acetylacetone (enol) adsorbed on Si(100)-(2×1), with one OH and one H on each dimer, and every OH on the same side of the row, coverage 0.85 per nm², intact | RPA@PBEsol//r²SCAN+rVV10 (remark: not checked against measurements; at best metastable, as a reacted form is lower in r2SCAN+rVV10) | adsorption energy, negative when adsorption is favourable -0.57 eV
CH₃Cl on Si-terminated NbSi₂(101̄2) | rev-vdW-DF2 (remark: this method missed its lab check) | surface binding energy of the adsorbate, E_b (negative if bound) -0.42 eV | formation energy relative to CH₄(g), HCl(g) and H₂(g) 0.43 eV
SiHCl3 adsorbed on α-cristobalite SiO2(101) with 2.4 OSiMe3 and 2.4 OH per nm², coverage 0.61 per nm², intact | HSE06-D3//r²SCAN+rVV10 (remark: not checked against measurements; one of several forms of this termination) | adsorption energy, negative when adsorption is favourable -0.48 eV
adsorbed C₂H₂ on hydroxylated alpha-Al₂O₃(0001), 15.3 bridging OH/nm², coverage 0.73 × 10¹⁴ cm⁻², molecular state | r²SCAN+rVV10 (remark: not checked against measurements) | adsorption energy, negative when adsorption is favourable -0.35 eV
atomic S adsorbed on Ir(111), with a quarter layer of O in fcc hollows (2×2), coverage 0.98 per nm² | rev-vdW-DF2 (remark: not checked against measurements) | adsorption energy, negative when adsorption is favourable -4.88 eV
atomic O adsorbed on bare Re(0001), coverage 0.95 per nm² | RPBE (remark: the same calculation in r2SCAN+rVV10 missed its lab check) | adsorption energy, negative when adsorption is favourable -6.18 eV | adsorption energy relative to ½ O₂ -3.28 eV
C₆H₆/Mo(111) adsorption system | RPBE//rev-vdW-DF2 (remark: the same calculation in rev-vdW-DF2 missed its lab check) | surface binding energy of the adsorbate, E_b (negative if bound) -0.43 eV | ΔE_form (ref. CH₄(g) and H₂(g)) 6.57 eV
cyclo[CH(SiCl3)CHCHCHCH] adsorbed on Co/Si-terminated CoSi2(110) | rev-vdW-DF2 (remark: this method missed its lab check) | surface binding energy of the adsorbate, E_b (negative if bound) -1.56 eV | ΔE_form (ref. HCl(g), SiH₄(g), CH₄(g), H₂(g)) 1.88 eV
Mo(C₆H₆)₂ adsorbed on the (0001) face of β-Si₃N₄ carrying 6.0 × 10¹⁴ cm⁻² NH₂ and 6.0 × 10¹⁴ cm⁻² NH, coverage 0.67 × 10¹⁴ cm⁻², molecular state | rev-vdW-DF2//r²SCAN+rVV10 (remark: not checked against measurements) | adsorption energy, negative when adsorption is favourable -0.52 eV
O/m-HfO₂(1̄11) (bare surface), surface concentration 0.76E14 cm-2 | rev-vdW-DF2//r²SCAN+rVV10 (remark: not checked against measurements) | adsorption energy, negative when adsorption is favourable -2.94 eV | adsorption energy relative to ½ O₂ 0.14 eV
InI₃ on an otherwise clean Cu(111) surface, coverage 1.14 × 10¹⁴ cm⁻², molecular state | r²SCAN+rVV10 (remark: this method missed its lab check; partly dissociated, with a bond stretched by over 18%; counts from the monomer, though the vapour can be largely dimers; at best metastable, as a reacted form is lower in r2SCAN+rVV10) | adsorption energy, negative when adsorption is favourable -3.37 eV
Mo(CO)6 adsorbed on hydroxylated monoclinic ZrO2(-111), with 4.5 bridging OH per nm², coverage 0.75 per nm², intact | rev-vdW-DF2//r²SCAN+rVV10 (remark: not checked against measurements) | adsorption energy, negative when adsorption is favourable -0.51 eV
Si₃H₈ adsorbate on the silicon-terminated (112) face of tetragonal-phase MoSi₂ | r²SCAN+rVV10//rev-vdW-DF2 (remark: the same calculation in rev-vdW-DF2 missed its lab check) | surface binding energy of the adsorbate, E_b (negative if bound) -0.53 eV | ΔE_form (ref. SiH₄(g) and H₂(g)) -0.34 eV
HF adsorbed on Ge(111)-(1×1)-H with monolayer H termination of the top Ge atoms, coverage 0.80 × 10¹⁴ cm⁻², molecular state | rev-vdW-DF2//r²SCAN+rVV10 (remark: not checked against measurements) | adsorption energy, negative when adsorption is favourable -0.14 eV
SiCl₂ adsorbate on a Si/Ti-terminated (131) slab of C54-type TiSi₂ (bulk axes a < b < c) | RPBE//rev-vdW-DF2 (remark: the same calculation in rev-vdW-DF2 missed its lab check; some starts fell apart, so it may be short-lived) | surface binding energy of the adsorbate, E_b (negative if bound) -2.53 eV | formation energy relative to HCl(g), SiH₄(g) and H₂(g) -2.61 eV